Computed values

Task: estimate the PET-OMat-S (machine-learned potential) result for the potassium barium cadmium selenide K2BaCd2Se4 in C2/m, no. 12.
Answer: G_H 8.80 GPa, Hill-averaged Young's modulus 22.58 GPa, isotropic Poisson ratio (VRH) 0.284, speed of sound (longitudinal, polycrystalline) 2.678 km/s, transverse sound velocity v_t of the polycrystalline aggregate 1.471 km/s and θ_D from elastic constants 150.2 K

Task: estimate the EAM (force field) result for Ta2Mo5 in C2/m.
Answer: G_H 104.3 GPa, Hill-averaged Young's modulus 273.6 GPa, isotropic Poisson ratio (VRH) 0.311, speed of sound (longitudinal, polycrystalline) 5.557 km/s, transverse sound velocity v_t of the polycrystalline aggregate 2.909 km/s and θ_D from elastic constants 382.9 K